First-principles data

## Zr2TiAuO in P4/mmm
r2SCAN meta-GGA results
O 2p PDOS per atom integrated over occupied states: 4.8
occupied O 2p band center relative to the Fermi level: -7.89 eV